Pb2HfTiO6 in P4mm, +1.5% biaxial strain in the (100) plane, other dimensions held
functional: PBEsol+U
electron band mass: 0.33 mₑ